First-principles data

Crystal	Space group	System	Functional	Remark	Result
HfTiMoAu	No. 99	-	hybrid DFT (HSE06)	-	volume 17.5 Å³ per atom
Cs₂MoO₂S₂	No. 15	(001) in-plane biaxial strain of -2.4%	DFT (r2SCAN)	without LO-TO splitting	highest zone-center phonon 887 cm⁻¹